DFT results

- gas-phase dissociative electron attachment e⁻ + AlCpH → AlCp + H⁻: B2GP-PLYP-D3(BJ)//ωB97X-D3(BJ) (remark: not checked against measurements) thermodynamic energy threshold E_thr at 0 K 0.60 eV
- the gas-phase dissociative ionization e⁻ + WCl5(NH2) → WCl5 + NH2⁺ + 2 e⁻: r2SCAN-D4//ωB97X-D3(BJ) (remark: not checked against measurements) thermodynamic energy threshold E_thr at 0 K 13.47 eV
- the gas-phase ion-pair formation e⁻ + FeI2(CO) → FeI(CO)⁺ + I⁻ + e⁻: ωB97M-V//ωB97X-D3(BJ) (remark: not checked against measurements) thermodynamic energy threshold E_thr at 0 K 7.33 eV
- dissociative electron attachment to gas-phase ReO2F2 yielding F⁻ and ReO2F: r2SCAN-D4//ωB97X-D3(BJ) (remark: not checked against measurements) thermodynamic energy threshold E_thr at 0 K 1.24 eV
- the gas-phase ion-pair formation e⁻ + GaCl(OMe) → Ga(OMe)⁺ + Cl⁻ + e⁻: ωB97M-V//ωB97X-D3(BJ) (remark: not checked against measurements) thermodynamic energy threshold E_thr at 0 K 7.40 eV
- gas-phase dissociative electron attachment e⁻ + Ni(vtms)(CO)2 → Ni(CO)2⁻ + SiMe3(vinyl), vtms: vinyltrimethylsilane: r2SCAN-D4//ωB97X-D3(BJ) (remark: not checked against measurements; the double hybrid and the other functionals disagree) thermodynamic energy threshold E_thr at 0 K 0.99 eV
- the gas-phase ion-pair formation e⁻ + SiHFBr2 → SiHBr2⁺ + F⁻ + e⁻: CCSD(T)//ωB97X-D3(BJ) (remark: not checked against measurements) thermodynamic energy threshold E_thr at 0 K 10.81 eV
- dissociative electron capture by RuCl yielding Ru⁻ + Cl in the gas phase: CCSD(T)//ωB97X-D3(BJ) (remark: not checked against measurements; includes a large, rough spin-orbit shift; an atom's spin-orbit lowering may be too small) thermodynamic energy threshold E_thr at 0 K 2.61 eV
- capture of a free electron by vapor-phase TiF4(CO) with dissociation to TiF4⁻ + CO: r2SCAN-D4//ωB97X-D3(BJ) (remark: not checked against measurements) thermodynamic energy threshold E_thr at 0 K -1.01 eV
- gas-phase dissociative ionization e⁻ + GaMe2(NH2) → GaMe2⁺ + NH2 + 2 e⁻: r2SCAN-D4//ωB97X-D3(BJ) (remark: not checked against measurements) thermodynamic energy threshold E_thr at 0 K 9.78 eV
- EI fragmentation AlF(OH) + e⁻ → [OH]⁺ + AlF + 2e⁻ (gas phase): B2GP-PLYP-D3(BJ)//ωB97X-D3(BJ) (remark: not checked against measurements) thermodynamic energy threshold E_thr at 0 K 16.26 eV
- gas-phase dissociative electron attachment e⁻ + Al(OEt) → Al⁻ + OEt: CCSD(T)//ωB97X-D3(BJ) (remark: not checked against measurements; a structure keeps a stray imaginary mode) thermodynamic energy threshold E_thr at 0 K 4.64 eV